First-principles data

Compound, Space group, Functional, Remark, Magnetic moment [μB/atom]
NbTeSe, "P-3m1, trigonal", r2SCAN+rVV10, the magnetic order is undecided, 0.30
Sr2GaAl, Amm2, r2SCAN+rVV10, -, 0.00
Ti4Pt2C3, "P-3m1, trigonal", DFT (r2SCAN), -, 0.00
Sr4SnN4, "P-1, triclinic", DFT (r2SCAN), -, 0.00